Computed values

Q: What does r2SCAN+rVV10 with HSE06 band edges give for the SiO2(10-10) [P3221]/LaBO3(100) [Pnma] heterointerface?
A: The valence band discontinuity ΔEv (positive if higher in the film) is -0.778 eV and the conduction band discontinuity ΔEc (positive if higher in the film) is 0.352 eV.